Computed values

1. polar orthorhombic (Pca21) Hf0.5Zr0.5O2 with Y on 6.25% of the cation sites and compensating vacancies on 1.56% of the O sites, (001) film at 0% biaxial strain, one quasi-random Hf15Zr15Y2O63 cell: r2SCAN+rVV10 average dynamical charge of Y, Born (transverse) 3.97 e, average dynamical charge of Hf, Born (transverse) 5.21 e, average dynamical charge of Zr, Born (transverse) 5.29 e, average dynamical charge of O, Born (transverse) -2.63 e